Computed values

PBEsol run on Ni6SbTe2 (I4mm) finished: crystallographic density Dx = 9.09 g cm⁻³, density of states at the Fermi energy = 0.75 per eV per atom
r2SCAN+U run on YCoO3 (P2_1/m) finished: crystallographic density Dx = 5.73 g cm⁻³, formation energy with respect to competing phases = -10 meV atom⁻¹
r2SCAN+rVV10 run on Pb2SiO5 (C2/c) finished: crystallographic density Dx = 7.86 g cm⁻³, formation energy with respect to competing phases = 40 meV atom⁻¹, atomisation energy per atom = 5.01 eV atom⁻¹
r²SCAN run on La2Ir3Ge (R-3m) finished: crystallographic density Dx = 13.41 g cm⁻³, atomisation energy per atom = 6.31 eV atom⁻¹, density of states at the Fermi energy = 0.58 per eV per atom
r²SCAN run on VNiPt7Cu (Pm) finished: crystallographic density Dx = 17.70 g cm⁻³, formation energy with respect to competing phases = 82 meV atom⁻¹, atomisation energy per atom = 5.54 eV atom⁻¹, density of states at the Fermi energy = 0.77 per eV per atom
r2SCAN+rVV10 run on Li2PtPb (F-43m) finished: crystallographic density Dx = 10.41 g cm⁻³, formation energy with respect to competing phases = -41 meV atom⁻¹, atomisation energy per atom = 3.61 eV atom⁻¹, density of states at the Fermi energy = 0.32 per eV per atom
PBE run on ThAu2Bi (Fm-3m) finished: crystallographic density Dx = 14.08 g cm⁻³, formation energy with respect to competing phases = 35 meV atom⁻¹, atomisation energy per atom = 4.27 eV atom⁻¹, density of states at the Fermi energy = 0.76 per eV per atom
r²SCAN run on NaLuTe2 (R-3m) finished: crystallographic density Dx = 6.14 g cm⁻³, formation energy with respect to competing phases = -102 meV atom⁻¹, atomisation energy per atom = 3.99 eV atom⁻¹
PBE run on antiperovskite Ca3SnO (Pm-3m) finished: crystallographic density Dx = 3.72 g cm⁻³, formation energy with respect to competing phases = -53 meV atom⁻¹, atomisation energy per atom = 4.03 eV atom⁻¹, density of states at the Fermi energy = 0.01 per eV per atom
r²SCAN run on Mg2HfCo4B4 (I4/mmm) finished: crystallographic density Dx = 7.08 g cm⁻³, formation energy with respect to competing phases = 59 meV atom⁻¹, atomisation energy per atom = 5.21 eV atom⁻¹, density of states at the Fermi energy = 0.40 per eV per atom
r2SCAN+rVV10 run on ZnSb2F12 (R-3) finished: crystallographic density Dx = 4.64 g cm⁻³, formation energy with respect to competing phases = -37 meV atom⁻¹, atomisation energy per atom = 3.72 eV atom⁻¹
r²SCAN run on L12 ScAl3 (Pm-3m) finished: crystallographic density Dx = 3.07 g cm⁻³, formation energy with respect to competing phases = -81 meV atom⁻¹, atomisation energy per atom = 4.18 eV atom⁻¹, density of states at the Fermi energy = 0.31 per eV per atom [measured: density 3.032 g/cm³ (X-ray density)]
r²SCAN run on LuO(OH) (P2_1/m) finished: crystallographic density Dx = 8.35 g cm⁻³, formation energy with respect to competing phases = -19 meV atom⁻¹, atomisation energy per atom = 5.93 eV atom⁻¹
r²SCAN run on CoNi4Ga5 (R-3m) finished: crystallographic density Dx = 8.95 g cm⁻³, formation energy with respect to competing phases = 51 meV atom⁻¹, atomisation energy per atom = 4.08 eV atom⁻¹, density of states at the Fermi energy = 0.36 per eV per atom
r2SCAN+rVV10 run on HfSnBr6 (R-3) finished: crystallographic density Dx = 5.15 g cm⁻³, formation energy with respect to competing phases = 32 meV atom⁻¹, atomisation energy per atom = 3.65 eV atom⁻¹
r2SCAN+rVV10 run on Sc3TiAs4 (Pm-3m) finished: crystallographic density Dx = 5.16 g cm⁻³, formation energy with respect to competing phases = 49 meV atom⁻¹, atomisation energy per atom = 5.16 eV atom⁻¹
r2SCAN+rVV10 run on Rh5VTe2S2 (P4mm) finished: crystallographic density Dx = 8.55 g cm⁻³, atomisation energy per atom = 4.87 eV atom⁻¹, density of states at the Fermi energy = 0.528 per eV per atom
r²SCAN run on SrZnF4 (I41/a) finished: crystallographic density Dx = 4.41 g cm⁻³, formation energy with respect to competing phases = 17 meV atom⁻¹, atomisation energy per atom = 4.53 eV atom⁻¹
PBE run on AcIr (Cmcm) finished: crystallographic density Dx = 13.08 g cm⁻³, formation energy with respect to competing phases = 15 meV atom⁻¹, atomisation energy per atom = 6.06 eV atom⁻¹, density of states at the Fermi energy = 0.34 per eV per atom
r²SCAN run on KPaIr2 (Fm-3m) finished: crystallographic density Dx = 13.39 g cm⁻³, formation energy with respect to competing phases = 817 meV atom⁻¹, atomisation energy per atom = 5.24 eV atom⁻¹, density of states at the Fermi energy = 0.46 per eV per atom
r2SCAN+rVV10 run on K3TaS4 (Pnma) finished: crystallographic density Dx = 3.09 g cm⁻³, formation energy with respect to competing phases = -197 meV atom⁻¹, atomisation energy per atom = 4.41 eV atom⁻¹
r2SCAN+rVV10 run on Zn3Te2Br2 (P-4m2) finished: crystallographic density Dx = 5.11 g cm⁻³, atomisation energy per atom = 2.56 eV atom⁻¹
r²SCAN run on Zn2GeS4 (I-42m) finished: crystallographic density Dx = 3.71 g cm⁻³, formation energy with respect to competing phases = 7 meV atom⁻¹, atomisation energy per atom = 3.39 eV atom⁻¹
r²SCAN run on Li2NiF4 (Cmmm) finished: crystallographic density Dx = 3.49 g cm⁻³, formation energy with respect to competing phases = 52 meV atom⁻¹, atomisation energy per atom = 4.34 eV atom⁻¹ [measured: Li2NiF4 (inverse spinel, Fd-3m): density 3.44 g/cm³]
r2SCAN+rVV10 run on SnGe2O6 (P4_2/mnm) finished: crystallographic density Dx = 6.56 g cm⁻³, formation energy with respect to competing phases = 36 meV atom⁻¹, atomisation energy per atom = 5.07 eV atom⁻¹
r²SCAN run on Na2Ba2UO2S4 (P-1) finished: crystallographic density Dx = 4.63 g cm⁻³, formation energy with respect to competing phases = -31 meV atom⁻¹, atomisation energy per atom = 4.98 eV atom⁻¹
r²SCAN run on Zr2Ir2In (P4/mbm) finished: crystallographic density Dx = 11.94 g cm⁻³, formation energy with respect to competing phases = 13 meV atom⁻¹, atomisation energy per atom = 6.42 eV atom⁻¹, density of states at the Fermi energy = 0.51 per eV per atom
r²SCAN run on LaNiP (I4_1md) finished: crystallographic density Dx = 6.63 g cm⁻³, formation energy with respect to competing phases = 11 meV atom⁻¹, atomisation energy per atom = 5.26 eV atom⁻¹, density of states at the Fermi energy = 0.48 per eV per atom
r²SCAN run on Cu5Hg2Ga5Cl24 (P2), without spin polarization finished: crystallographic density Dx = 3.41 g cm⁻³, atomisation energy per atom = 2.82 eV atom⁻¹
r²SCAN run on Y3CNF2 (R3m) finished: crystallographic density Dx = 5.32 g cm⁻³, formation energy with respect to competing phases = 35 meV atom⁻¹, atomisation energy per atom = 6.24 eV atom⁻¹
r²SCAN run on Li3GaN2 (Ia-3) finished: crystallographic density Dx = 3.61 g cm⁻³, formation energy with respect to competing phases = -149 meV atom⁻¹, atomisation energy per atom = 3.52 eV atom⁻¹ [measured: density 3.35 g/cm³ (cubic, experimental, not X-ray density)]
r²SCAN run on CoAl3O6 (R3) finished: crystallographic density Dx = 4.60 g cm⁻³, formation energy with respect to competing phases = 24 meV atom⁻¹, atomisation energy per atom = 6.04 eV atom⁻¹